Computed values

| compound | case | functional | remark | log₁₀ of uptake rate on TiSi2(001) over SiO2 (lower limit, 250 °C) | log₁₀ of uptake rate on TiSi2(001) over SiO2 (lower limit, 350 °C) | upper limit of the common logarithm of the ratio of the uptake rate on the (001) surface of TiSi2 to that on SiO2 at 250 °C | upper limit of the common logarithm of the ratio of the uptake rate on the (001) surface of TiSi2 to that on SiO2 at 350 °C |
|---|---|---|---|---|---|---|---|
| bare C54-TiSi2(001) vs. a-SiO2 (4.1 OH/nm²) | initial uptake of tricarbonyl(trimethylenemethane)ruthenium after the inhibitor trimethoxy(propyl)silane (100 Pa; a layer with a one-molecule gap in each cell wherever it stays), precursor gas at 10 Pa | transition-state theory on rev-vdW-DF2//r2SCAN+rVV10 (no better than guessing on published processes) | this method missed its lab check on sticking probabilities; first steps on ideal surfaces, not a film's selectivity; one patch of a glass that a learned potential made; the limits are for a further step that takes 1 s or no time; the reference surface relaxed to a lower form; the slab has a lower form; this approach missed its lab check on selectivity; uptake on TiSi2(001) is rough | 7.9 | 7.5 | 10.3 | 11.6 |